According to revPBE, an atomically thin sheet of TaMoSe4 (remark: doubtful) has a DOS near EF (about ±0.4 eV) of 0.507 states/eV per atom.
According to DFT (PBEsol), MgOsO3 in R-3c has a DOS near EF (about ±0.4 eV) of 0.571 states/eV per atom.
At the DFT-LDA level, Y substituting for Lu in fluorite-type LuH2 in Fm-3m (1 in 8) shows a DOS near EF (about ±0.4 eV) of 0.204 states/eV per atom.
At the DFT-LDA level, SnGe5 in P3m1 shows a DOS near EF (about ±0.4 eV) of 0.083 states/eV per atom.
According to PW91, O substituting for C (next to 5 Hf and 1 Nb) in Hf4NbC5 in I4/mmm (10% O) has a DOS near EF (about ±0.4 eV) of 0.227 states/eV per atom.
According to DFT (PBEsol), Pb substituting for Ga in PtInGa in F-43m (1 in 8) has a DOS near EF (about ±0.4 eV) of 0.445 states/eV per atom.
According to PBE+D3(BJ), GeSiCSn in P3m1 has a DOS near EF (about ±0.4 eV) of 0.067 states/eV per atom.
According to r2SCAN meta-GGA, nitrogen at the germanium position (N_{Ge}) in Si4GeC3 in P-43m (substitution level 1/4) has a DOS near EF (about ±0.4 eV) of 0.044 states/eV per atom.
At the DFT (PBEsol) level, a neutral aluminum vacancy defect (Vac_{Al}) (site 6 of 10) in RhPtCo3Al10 in Pm (30-atom supercell) shows a DOS near EF (about ±0.4 eV) of 0.419 states/eV per atom.
At the DFT (PBEsol) level, neutral antisite hafnium on the iron sublattice (Hf_{Fe}) in cubic Laves phase HfFe2 (24-atom supercell) shows a DOS near EF (about ±0.4 eV) of 0.872 states/eV per atom, a DOS spin polarization near EF of -6.88 %, a total magnetic moment per cell of 22.02 Bohr magnetons and a largest on-site spin moment of 1.838 Bohr magnetons.
According to DFT (PBE), neutral interstitial boron (B_{i}) in ordered Hf0.5Ti0.5N in P-6m2 (36-atom supercell) has a DOS near EF (about ±0.4 eV) of 0.326 states/eV per atom.
According to DFT (PBE), NbWSe4 in P-6m2 (under -2.4% of biaxial strain in the (0001) plane) has a DOS near EF (about ±0.4 eV) of 0.418 states/eV per atom.
According to DFT (PBEsol), ordered Ta0.5Nb2.5CN2 in Cm has a DOS near EF (about ±0.4 eV) of 0.256 states/eV per atom.
According to DFT-LDA, vanadium at the tungsten position in tungsten hemiboride in I4/mcm (substitution level 1/16) has a DOS near EF (about ±0.4 eV) of 0.549 states/eV per atom.
At the PW91 level, Co2HfSi2 in I4/mmm shows a DOS near EF (about ±0.4 eV) of 0.542 states/eV per atom.
According to r2SCAN meta-GGA, Ni2Cu3Au3 in P2/m (remark: doubtful: the average over energy may be far from the value at the Fermi level itself, and can even change the other way) has a DOS near EF (about ±0.4 eV) of 0.602 states/eV per atom.